Calculated properties

Calculations on the Pr-V-Al compound PrV2Al20 [Fd-3m] with r²SCAN yield a bare Drude plasma energy of 2.81 eV, a lowest plasmon energy of 16.23 eV, a localized surface plasmon resonance quality factor −ε1/ε2 at 633 nm of 0.52, an αs (opaque sample) of 28 %, a light transmittance τv of a 10 nm layer of 15 % and a mean imaginary part of the interband dielectric function from 800 to 2500 nm of 93.

With r²SCAN, we obtain for yttrium rhodium boride (Y2RhB6) [Pbam] a bare Drude plasma energy of 2.30 eV, a minimum Drude plasma frequency over polarization directions of 2.08 eV, a lowest plasmon energy of 19.26 eV, an αs (opaque sample) of 54 %, a light transmittance τv of a 10 nm layer of 29 % and a spectral width of the indefinite-permittivity range of 0.00 eV.

Calculations on Al2Ir2Mn2TaZr [P-4m2] with r²SCAN yield a bare Drude plasma energy of 2.55 eV, a minimum Drude plasma frequency over polarization directions of 2.48 eV, a lowest plasmon energy of 18.63 eV, an αs (opaque sample) of 49 %, a light transmittance τv of a 10 nm layer of 25 % and a spectral width of the indefinite-permittivity range of 0.00 eV.

Calculations on cobalt nickel palladium nitride (Co2NiPdN) [P4/mmm] with r²SCAN yield a bare Drude plasma energy of 2.87 eV, an αs (opaque sample) of 45 %, a light transmittance τv of a 10 nm layer of 27 %, a spectral width of the indefinite-permittivity range of 0.00 eV and a mean imaginary part of the interband dielectric function from 800 to 2500 nm of 34.

Calculations on the Mg-Pd-Ga-Sn compound Mg2Pd4GaSn [R-3m] with r²SCAN yield a bare Drude plasma energy of 6.37 eV, a minimum Drude plasma frequency over polarization directions of 5.57 eV, a lowest plasmon energy of 14.71 eV, a localized surface plasmon resonance quality factor −ε1/ε2 at 633 nm of 2.3, an αs (opaque sample) of 27 % and a light transmittance τv of a 10 nm layer of 66 %.

Calculations on LaNi2B2 [C2/c] with r²SCAN yield a bare Drude plasma energy of 3.05 eV, a minimum Drude plasma frequency over polarization directions of 2.77 eV, a lowest plasmon energy of 14.86 eV, an αs (opaque sample) of 46 %, a light transmittance τv of a 10 nm layer of 26 % and a spectral width of the indefinite-permittivity range of 0.00 eV.

Calculations on calcium scandium platinum silicide (Ca2ScPt3Si4) [P-4m2] with r²SCAN yield a bare Drude plasma energy of 4.25 eV, a minimum Drude plasma frequency over polarization directions of 3.18 eV, a lowest plasmon energy of 16.88 eV, a localized surface plasmon resonance quality factor −ε1/ε2 at 633 nm of 0.09, an αs (opaque sample) of 43 % and a light transmittance τv of a 10 nm layer of 29 %.

Calculations on the Rh-Ag-Sn compound RhAgSn4 [I4/mcm] with r²SCAN yield a bare Drude plasma energy of 3.41 eV, a minimum Drude plasma frequency over polarization directions of 2.83 eV, a lowest plasmon energy of 13.47 eV, a localized surface plasmon resonance quality factor −ε1/ε2 at 633 nm of 0.13, an αs (opaque sample) of 36 % and a light transmittance τv of a 10 nm layer of 16 %.

Calculations on the Mg-Ru-Sn compound Mg8RuSn2 [Immm] with r²SCAN yield a bare Drude plasma energy of 3.74 eV, a minimum Drude plasma frequency over polarization directions of 3.58 eV, a lowest plasmon energy of 12.23 eV, an αs (opaque sample) of 41 %, a light transmittance τv of a 10 nm layer of 12 % and a spectral width of the indefinite-permittivity range of 0.00 eV.

Calculations on indium tantalum fluoride (In2TaF8) [P-1] with r²SCAN+rVV10 yield a bare Drude plasma energy of 1.95 eV, a minimum Drude plasma frequency over polarization directions of 0.57 eV, a lowest plasmon energy of 1.11 eV, a threshold photon energy ħω_ib for interband absorption of 1.17 eV, a transparency window width above the plasmon energy of 0.06 eV and an αs (opaque sample) of 83 %.

Calculations on manganese copper antimonide (MnCuSb) [F-43m] with r²SCAN yield a bare Drude plasma energy of 1.63 eV, a lowest plasmon energy of 14.73 eV, an αs (opaque sample) of 50 %, a light transmittance τv of a 10 nm layer of 21 % and a mean imaginary part of the interband dielectric function from 800 to 2500 nm of 17.

Calculations on RhPt3B [Immm] with r²SCAN yield a bare Drude plasma energy of 5.25 eV, a minimum Drude plasma frequency over polarization directions of 4.99 eV, a lowest plasmon energy of 23.87 eV, a localized surface plasmon resonance quality factor −ε1/ε2 at 633 nm of 0.73, an αs (opaque sample) of 29 % and a light transmittance τv of a 10 nm layer of 29 %.

With r²SCAN, we obtain for the Ba-Ga-Al-Sn compound Ba5Ga3Al2Sn [P-6m2] a bare Drude plasma energy of 1.85 eV, a minimum Drude plasma frequency over polarization directions of 1.48 eV, a lowest plasmon energy of 10.31 eV, an αs (opaque sample) of 49 %, a light transmittance τv of a 10 nm layer of 26 % and a spectral width of the indefinite-permittivity range of 0.00 eV.

Calculations on scandium platinum silicide (ScPt2Si) [Cmcm] with r²SCAN yield a bare Drude plasma energy of 3.75 eV, a minimum Drude plasma frequency over polarization directions of 2.91 eV, a lowest plasmon energy of 17.64 eV, an αs (opaque sample) of 51 %, a light transmittance τv of a 10 nm layer of 20 % and a spectral width of the indefinite-permittivity range of 0.07 eV.

With r²SCAN, we obtain for BiNi5Si [P4/mmm] a bare Drude plasma energy of 3.65 eV, a minimum Drude plasma frequency over polarization directions of 3.60 eV, a lowest plasmon energy of 17.25 eV, a localized surface plasmon resonance quality factor −ε1/ε2 at 633 nm of 0.42, an αs (opaque sample) of 39 % and a light transmittance τv of a 10 nm layer of 30 %.

Calculations on AgSe2 [Pnnm] with r²SCAN yield a bare Drude plasma energy of 4.55 eV, a minimum Drude plasma frequency over polarization directions of 4.14 eV, a lowest plasmon energy of 16.23 eV, an αs (opaque sample) of 54 %, a light transmittance τv of a 10 nm layer of 70 % and a spectral width of the indefinite-permittivity range of 0.00 eV.

With r²SCAN, we obtain for the Nb-Co-Au compound Nb2CoAu [P4/mmm] a bare Drude plasma energy of 5.32 eV, a minimum Drude plasma frequency over polarization directions of 3.93 eV, a lowest plasmon energy of 12.74 eV, a localized surface plasmon resonance quality factor −ε1/ε2 at 633 nm of 0.15, an αs (opaque sample) of 36 % and a light transmittance τv of a 10 nm layer of 19 %.

With r²SCAN, we obtain for the Sr-Pd-Al compound SrPd2Al10 [Cmcm] a bare Drude plasma energy of 3.75 eV, a minimum Drude plasma frequency over polarization directions of 2.99 eV, a lowest plasmon energy of 15.38 eV, a localized surface plasmon resonance quality factor −ε1/ε2 at 633 nm of 0.48, an αs (opaque sample) of 29 % and a light transmittance τv of a 10 nm layer of 14 %.

With r²SCAN, we obtain for the Hf-Zr-Ti compound Hf2Zr2Ti3 [C2/m] a bare Drude plasma energy of 3.03 eV, a minimum Drude plasma frequency over polarization directions of 2.43 eV, a lowest plasmon energy of 16.61 eV, a localized surface plasmon resonance quality factor −ε1/ε2 at 633 nm of 0.19, an αs (opaque sample) of 38 % and a light transmittance τv of a 10 nm layer of 20 %.

With r²SCAN, we obtain for calcium aluminum oxide (Ca3AlO) [Pm-3m] a bare Drude plasma energy of 3.61 eV, a lowest plasmon energy of 1.20 eV, a transparency window width above the plasmon energy of 0.00 eV, an αs (opaque sample) of 61 %, a light transmittance τv of a 10 nm layer of 49 % and a mean imaginary part of the interband dielectric function from 800 to 2500 nm of 1.9.

With r²SCAN, we obtain for the Y-Fe-Al compound Y2Fe2Al [P4/mbm] a bare Drude plasma energy of 3.58 eV, a minimum Drude plasma frequency over polarization directions of 3.34 eV, a lowest plasmon energy of 13.72 eV, a localized surface plasmon resonance quality factor −ε1/ε2 at 633 nm of 0.00, an αs (opaque sample) of 41 % and a light transmittance τv of a 10 nm layer of 24 %.

With r²SCAN, we obtain for the Ba-Pd-In-Sn compound Ba3PdIn3Sn2 [P-62m] a bare Drude plasma energy of 2.90 eV, a minimum Drude plasma frequency over polarization directions of 2.62 eV, a lowest plasmon energy of 10.49 eV, a localized surface plasmon resonance quality factor −ε1/ε2 at 633 nm of 0.22, an αs (opaque sample) of 45 % and a light transmittance τv of a 10 nm layer of 27 %.

Calculations on AgZn4Ga4 [I4/mmm] with r²SCAN yield a bare Drude plasma energy of 9.72 eV, a minimum Drude plasma frequency over polarization directions of 9.26 eV, a lowest plasmon energy of 13.24 eV, a localized surface plasmon resonance quality factor −ε1/ε2 at 633 nm of 1.7, an αs (opaque sample) of 11 % and a light transmittance τv of a 10 nm layer of 10 %.

With r²SCAN, we obtain for calcium platinum phosphide (CaPt8P2) [C2/m] a bare Drude plasma energy of 3.96 eV, a minimum Drude plasma frequency over polarization directions of 3.15 eV, a localized surface plasmon resonance quality factor −ε1/ε2 at 633 nm of 0.21, an αs (opaque sample) of 39 %, a light transmittance τv of a 10 nm layer of 24 % and a spectral width of the indefinite-permittivity range of 0.00 eV.

Calculations on the Ca-Ir-Pd-Ga compound Ca2IrPd3Ga4 [P-4m2] with r²SCAN yield a bare Drude plasma energy of 4.39 eV, a minimum Drude plasma frequency over polarization directions of 3.89 eV, a lowest plasmon energy of 13.04 eV, a localized surface plasmon resonance quality factor −ε1/ε2 at 633 nm of 0.69, an αs (opaque sample) of 31 % and a light transmittance τv of a 10 nm layer of 30 %.

With r²SCAN, we obtain for MnZn2Ga [I4/mmm] a bare Drude plasma energy of 6.46 eV, a minimum Drude plasma frequency over polarization directions of 6.38 eV, a lowest plasmon energy of 14.32 eV, an αs (opaque sample) of 32 %, a light transmittance τv of a 10 nm layer of 15 % and a spectral width of the indefinite-permittivity range of 0.00 eV.

With r²SCAN, we obtain for SrMgZn17 [R3m] a bare Drude plasma energy of 4.94 eV, a minimum Drude plasma frequency over polarization directions of 4.80 eV, a lowest plasmon energy of 11.87 eV, a localized surface plasmon resonance quality factor −ε1/ε2 at 633 nm of 0.63, an αs (opaque sample) of 23 % and a light transmittance τv of a 10 nm layer of 11 %.

Calculations on Ba6Ge2NO [Fm-3m] with r²SCAN+rVV10 yield a bare Drude plasma energy of 2.35 eV, a lowest plasmon energy of 0.91 eV, a transparency window width above the plasmon energy of 0.00 eV, an αs (opaque sample) of 67 %, a light transmittance τv of a 10 nm layer of 45 % and a mean imaginary part of the interband dielectric function from 800 to 2500 nm of 3.6.

With r²SCAN, we obtain for gamma-HTi [P42/mmc] a bare Drude plasma energy of 3.31 eV, a minimum Drude plasma frequency over polarization directions of 2.53 eV, a lowest plasmon energy of 5.55 eV, an αs (opaque sample) of 45 %, a light transmittance τv of a 10 nm layer of 24 % and a spectral width of the indefinite-permittivity range of 0.00 eV.

Calculations on the Ca-Pd-Al compound CaPdAl [Pbcm] with r²SCAN yield a bare Drude plasma energy of 3.81 eV, a minimum Drude plasma frequency over polarization directions of 2.41 eV, a lowest plasmon energy of 11.66 eV, a localized surface plasmon resonance quality factor −ε1/ε2 at 633 nm of 0.47, an αs (opaque sample) of 38 % and a light transmittance τv of a 10 nm layer of 32 %.

With r²SCAN, we obtain for the Y-Mg-Rh compound Y3MgRh2 [P4/mmm] a bare Drude plasma energy of 4.36 eV, a minimum Drude plasma frequency over polarization directions of 3.65 eV, a lowest plasmon energy of 11.22 eV, a localized surface plasmon resonance quality factor −ε1/ε2 at 633 nm of 0.27, an αs (opaque sample) of 41 % and a light transmittance τv of a 10 nm layer of 41 %.

With r²SCAN, we obtain for Ca5Pd3 [I4/mcm] a bare Drude plasma energy of 2.47 eV, a minimum Drude plasma frequency over polarization directions of 2.27 eV, a lowest plasmon energy of 9.48 eV, a localized surface plasmon resonance quality factor −ε1/ε2 at 633 nm of 0.75, an αs (opaque sample) of 40 % and a light transmittance τv of a 10 nm layer of 45 %.